Calculated properties

In3Te4 (P-43m), Bi substituting for In, 1 in 12 by GGA-PBEsol → substitution energy 0.7 eV
(001)-oriented orthorhombic La3FeC3 surface (Cmcm, no. 63), t_film = 5.4 Å by PET-OMat-S (machine-learned potential) → surface energy 0.6 J/m2
orthorhombic LaAg2Al2 (Fmmm, no. 69) by HSE → theoretical band gap 0.0 eV
monoclinic Mg2La3Ga9 (C2/m, no. 12), neutral Ga vacancy (12-fold site), 28 atoms/cell by r²SCAN → mean outward shift of the defect site's first shell of neighbours 0.003 Å, largest shift of a host atom 0.059 Å
Co2NiB (I-4), (110) surface, 11.8 Å film by GGA-PBEsol (remark: doubtful: the cells may differ in a second way, such as a distortion that only some of them made, so their differences needn't come from the stated change) → surface energy 2.6 J/m2
tetragonal MnAgZn (P4/nmm, no. 129) by PBEsol+DMFT → largest lasting moment of a d shell in the paramagnet 0.584 μB, largest instantaneous moment of a d shell 2.083 μB, mass enhancement of the quasiparticles 1.654
9R-BaRuO3 (R-3m), Pt substituting for Ru (site 1 of 2), 1 in 6 by GGA-PBEsol → density of states within about 0.4 eV of the Fermi level 0.557 states/eV per atom
CoNiSi4 (Pmmn), (100) surface, 7.5 Å film by GGA-PBEsol → density of states within about 0.2 eV of the Fermi level 0.436 states/eV per atom
Rb4NiO4 (C2/m), neutral Rb vacancy (4-fold site), 36-atom cell by GGA-PBEsol → density of states within about 0.4 eV of the Fermi level 0.641 states/eV per atom, spin polarisation near the Fermi level -89.58 %, net spin moment of the cell 9 μB, largest spin moment on one atom 0.926 μB
tetragonal Ni10PbSiAs2 (I4/mmm, no. 139) by vdW-DF (remark: doubtful: it includes the strain energy of another functional's geometry) → energy of mixing from Ni5PbAs and Ni5SiAs in the P4/mmm structure 19.95 meV/atom
tetragonal Hf2NbTe2 (I4/mmm, no. 139), neutral antisite Te on the Hf sublattice, relative to the pure elements, supercell of 25 atoms by optPBE-vdW (remark: doubtful: it includes the strain energy of another functional's geometry) → formation energy 1.2 eV
cubic AuCu7 (Fm-3m, no. 225), neutral Au vacancy, supercell size: 32 atoms, chemical potential limit: Cu-rich by SOGGA → formation energy 1.6 eV
(100)-oriented orthorhombic MgPb4S4Se surface (Imm2, no. 44), t_film = 8.1 Å by r²SCAN → mean distance to the nearest neighbour 2.635 Å, distance between the film's outermost nuclei 7.374 Å, shortest distance between two atoms 2.389 Å
Y4PtZn2Al (R-3m), (11-20) surface, 12.4 Å film by HSE → work function 3.6 eV
monoclinic WMo4S10 (Cm, no. 8), atomically thin sheet, 1L by HSE06+D3(BJ) (remark: doubtful: it includes the strain energy of another functional's geometry) → formation energy -0.9 eV/atom
(100)-oriented tetragonal Sr2Ti2Bi2OF2 surface (I4/mmm, no. 139), t_film = 6.1 Å by r²SCAN (remark: doubtful) → density of states within about 0.2 eV of the Fermi level 0.362 states/eV per atom
tungsten difluoride dioxide (WO2F2), substitutional Nb impurity at the W site in a sheet, 25% Nb doping by PBEsol+SOC (remark: doubtful: the moment doesn't fit the electron count, so bands are partly filled on this k-mesh) → net spin moment of the cell 0.569 μB, largest spin moment on one atom 0.377 μB, largest orbital moment on one atom, in size 0.006 μB
(110)-oriented tetragonal Ta3Nb4Mn surface (P4/mmm, no. 123), t_film = 11.3 Å by GGA-PBEsol → density of states within about 0.2 eV of the Fermi level 1.149 states/eV per atom
Sc3RuCo2Sn3 (P-62m), (10-10) surface, 19.2 Å film by BEEF-vdW → net magnetic moment 0.0 μB/atom
rhombohedral Cd2AlIn3O8 (R-3m, no. 166) by GGA-PBEsol (remark: doubtful) → hole mass (harmonic mean over directions) 1.482 m_e
(110)-oriented L21 Ni2CuSb surface, t_film = 10.4 Å by BLYP → density of states within about 0.2 eV of the Fermi level 0.810 states/eV per atom
BaCa3Se4 (P4/mmm) by MACE-MPA-0 (machine-learned potential) → shear modulus (Hill average) 28.24 GPa, Young's modulus (Hill average) 69.55 GPa, elastic constant C11 78.07 GPa, elastic constant C12 31.57 GPa, elastic constant C13 18.28 GPa, elastic constant C33 95.75 GPa
YHf4Co5 (P4/mmm), (101) surface, 9.2 Å film by HSE12s → density of states within about 0.2 eV of the Fermi level 0.433 states/eV per atom, spin polarisation near the Fermi level 11.44 %, largest spin moment on one atom 1.861 μB
Y8GaGe3Te4 (R-3m) by r²SCAN → lattice constant a 8.460 Å, lattice constant c 21.49 Å